Computed values

Calculations on the aqueous [V(C4H4O6)(H2O)4]⁺ ion (octahedral, triplet, ligand bound by 1 alcohol O and 1 carboxyl O, protonated at alcohol O and carboxyl O; ligand, in any protonation state: L-tartrate) with ωB97M-V/SMD//B3LYP-D4 with no outer waters yield an intrinsic atomic orbital charge on V of 1.46 e, an intrinsic atomic orbital charge on the L-tartrate ligand of -1.12 e, a mean intrinsic atomic orbital charge per water ligand of 0.17 e, an intrinsic atomic orbital charge on the most positive H of 0.446 e and a spin population on V of 2.00.